YCu$_{2}$Sn$_{2}$ (P4/nmm), under biaxial strain of +2% in the (001) plane, other dimensions fixed | HSE12s | computed E$_{gap}$ 0.00 eV
NaBa$_{2}$O$_{6}$At (Fm-3m) | PET-MAD-S 1.6 (machine-learned potential) | bulk modulus 82 GPa
TiMn$_{2}$Fe$_{5}$ (I4/mmm) | DFT (r2SCAN) (remark: doubtful) | heat of formation 0.07 eV per atom
Eu$_{2}$BiSb$_{2}$ (Immm), at p = 2 GPa | MACE-MPA-0 (machine-learned potential) | V/N 30.7 Å³/atom
ordered Al$_{0.5}$Ga$_{0.5}$Te (Cm) | HSE06+D3 (remark: doubtful) | electron band mass 0.27 m₀
LiICl$_{2}$ (P6$_{3}$/mmc), at p = 2 GPa | DFT (r2SCAN) | V/N 24.9 Å³/atom
ScPd$_{2}$Ni (P4/mmm), (100)-layered antiferromagnetic order | DFT-PBEsol | c 3.906 Å | mass density 9.156 g/cm^3 | nearest-neighbor distance averaged over all atoms 2.712 Å
Xe (Im-3m), at 1.5 GPa | QSGW | computed E$_{gap}$ 9.86 eV [observed: Xe (solid, Fm-3m) at ambient pressure: band gap 9.33 eV]